r2SCAN predicts that a (100) slab of silver gallium ditelluride (P2₁/c, #14) (7.6 Å film) has a surface energy σ of 0.10 J/m^2.
LDA predicts that a (10-10) slab of Ca₄RhAg₃ (R-3m, #166) (4.4 Å film) (remark: doubtful: it includes the strain energy of another functional's geometry) has a surface energy σ of 1.01 J/m^2.
LDA predicts that a (11-20) slab of Li₂BaSrBi₂ (P-3m1, #164) (9.9 Å film) (remark: doubtful: it includes the strain energy of another functional's geometry) has a surface energy σ of 0.70 J/m^2.
r2SCAN predicts that the (11-20) surface of InSnSb (P3m1) (10.7 Å film) has a surface energy σ of 0.41 J/m^2.
PBEsol gives a (001) slab of SrPtGe (P2₁3, #198) (9.9 Å film) a surface energy σ of 1.09 J/m^2.
PET-MAD-S 1.6 (machine-learned potential) gives a (10-10) slab of Mg₃ZnAl₃ (P6₃/m, #176) (13.7 Å film) a surface energy σ of 0.93 J/m^2.
r2SCAN+D3(BJ) predicts that a (001) slab of Sr₂Sn (Pnma, #62) (5.0 Å film) has a surface energy σ of 0.57 J/m^2.
LDA predicts that a (100) slab of HfZrSn₂S₈ (I-4m2, #119) (4.2 Å film) (remark: doubtful: it includes the strain energy of another functional's geometry) has a surface energy σ of 0.50 J/m^2.
MACE-MPA-0 (machine-learned potential) predicts that a (11-20) slab of Sr₂Au₂PAs (P-6m2, #187) (11.0 Å film) has a surface energy σ of 0.76 J/m^2.
BEEF-vdW predicts that a (100) slab of K₂NaNbO₄ (I-4, #82) (14.3 Å film) (remark: doubtful: it includes the strain energy of another functional's geometry) has a surface energy σ of 0.50 J/m^2.
MACE-MPA-0 (machine-learned potential) predicts that a (11-20) slab of Hf₂NiCu₃Al₂ (P3m1, #156) (8.3 Å film) has a surface energy σ of 1.69 J/m^2.
r2SCAN predicts that the (110) surface of BaSr3Zn2 (P4mm) (5.5 Å film) has a surface energy σ of 0.45 J/m^2.
PBEsol gives a (001) slab of YNi₂Zn₄ (P4₂/mnm, #136) (10.1 Å film) a surface energy σ of 1.59 J/m^2.
HSE06 predicts that a (10-10) slab of NbCu₂ (P6₃/mmc, #194) (8.4 Å film) (remark: doubtful: it includes the strain energy of another functional's geometry) has a surface energy σ of 1.80 J/m^2.
SevenNet-l3i5 (machine-learned potential) gives the (110) surface of VHfTaC3 (I4mm) (8.8 Å film) a surface energy σ of 1.64 J/m^2.
MACE-MPA-0 (machine-learned potential) predicts that a (10-10) slab of UPtSn (P-62m, #189) (12.6 Å film) has a surface energy σ of 1.21 J/m^2.
HSE03 gives the (100) surface of Ti5Te (Cmmm) (6.0 Å film) (remark: doubtful: it includes the strain energy of another functional's geometry) a surface energy σ of 1.57 J/m^2.
revTPSS gives a (100) slab of RbAuSeS₂ (C2/c, #15) (12.1 Å film) (remark: doubtful: it includes the strain energy of another functional's geometry) a surface energy σ of 0.09 J/m^2.
r2SCAN+SOC predicts that a (100) slab of LaYBC₂ (I4mm, #107) (11.2 Å film) (remark: doubtful: the cells may differ in a second way, such as a distortion that only some of them made, so their differences needn't come from the stated change) has a surface energy σ of 1.42 J/m^2.
PBEsol predicts that a (101) slab of silver tetraiodomercurate(II) (I-42m, #121) (5.7 Å film) has a surface energy σ of 0.11 J/m^2.
r2SCAN predicts that a (11-20) slab of Ca₄MgTe₅ (R-3m, #166) (4.4 Å film) has a surface energy σ of 0.51 J/m^2.
PBEsol gives a (010) slab of ordered Mg₀.₅Zn₀.₅Se (Pmc2₁, #26) (14.2 Å film) a surface energy σ of 0.45 J/m^2.
r2SCAN predicts that the (001) surface of Mo5Al3 (I4/mcm) (11.1 Å film) has a surface energy σ of 2.45 J/m^2.
PET-OMat-S (machine-learned potential) predicts that a (101) slab of BaZnSe₂ (P4₂/m, #84) (4.3 Å film) has a surface energy σ of 0.28 J/m^2.
r2SCAN+rVV10 gives a (010) slab of Ti₄CoAl₃ (Cm, #8) (6.0 Å film) (remark: doubtful: it includes the strain energy of another functional's geometry) a surface energy σ of 2.07 J/m^2.
vdW-DF2 predicts that a (010) slab of Sr₂IrGe (Amm2, #38) (11.8 Å film) (remark: doubtful: it includes the strain energy of another functional's geometry) has a surface energy σ of 0.72 J/m^2.
HSE06 gives a (10-10) slab of BaCu₂Si (P6₃/mmc, #194) (10.7 Å film) (remark: doubtful: it includes the strain energy of another functional's geometry) a surface energy σ of 0.94 J/m^2.
r2SCAN+D4 gives a (010) slab of Ga₃P₂As (Cc, #9) (5.8 Å film) a surface energy σ of 1.01 J/m^2.
r2SCAN predicts that a (001) slab of Tl₂HgSiTe₄ (I-42m, #121) (14.0 Å film) (remark: doubtful: it includes the strain energy of another functional's geometry) has a surface energy σ of 0.55 J/m^2.
WC gives a (010) slab of SrAu₂SiSe₄ (I222, #23) (19.3 Å film) (remark: doubtful: it includes the strain energy of another functional's geometry) a surface energy σ of 0.45 J/m^2.
LDA predicts that a (110) slab of chromium monosilicide (P4/nmm, #129) (10.6 Å film) (remark: doubtful: it includes the strain energy of another functional's geometry) has a surface energy σ of 2.10 J/m^2.
LDA predicts that a (010) slab of Cd₃ZnS₃Te (Cm, #8) (6.2 Å film) (remark: doubtful: it includes the strain energy of another functional's geometry) has a surface energy σ of 0.44 J/m^2.